First-principles data

[PBE0-D3(BJ)//ωB97X-D3(BJ)] RuBr2(CO) → RuBr(CO) + Br (gas phase) (remark: not checked against measurements; a ground state's spin is unsure): bond dissociation energy at 0 K = 2.97 eV
[r²SCAN+rVV10] a-Si4O5N2, reaction Si-O + NH3 → Si-NH2 + H-O of one molecule with one Si-O bond, at the bond with the lowest TS energy found (remark: barely checked against measurements; a learned potential made the glass; probably about 0.2 eV too low, to judge by coupled cluster on molecules): activation barrier (from the molecule's lowest state beside the bond) = 0.59 eV
[r²SCAN with half a core hole] amorphous In-Ga-Zn-O (In:Ga:Zn = 1:1:2), O atom (of a hydroxyl; neighbours Ga at 1.88 Å (which has 4 O), Zn at 2.04 Å (4 O); H at 0.981 Å; 0.98 Å from the defect) at interstitial H (charge +1; as a hydroxyl; nearest metals Ga at 2.3 Å, Zn at 2.4 Å, Ga at 2.7 Å, Zn at 2.9 Å and Ga at 3.6 Å) (remark: such values missed their lab check; a learned potential made the glass): shift of the onset of the O K-edge absorption (relative to the same atom without the defect) = 1.90 eV, shift of the centroid of the O K-edge absorption (relative to the same atom without the defect) = 0.86 eV
[DFT-r2SCAN] AlN (space group P6_3mc), ordered Be-for-Al substitution (1 per 8 Al sites), wurtzite phase, neutral Al7BeN8 cell with P3m1 symmetry, sheared on the (10-10) plane in the [-12-10] direction, all other stresses relaxed to zero (remark: on a coarse k-mesh that may miss the band edges): band gap (from the highest filled to the lowest empty level, so zero if the guest adds carriers, at r2SCAN's highest stress) = 0.00 eV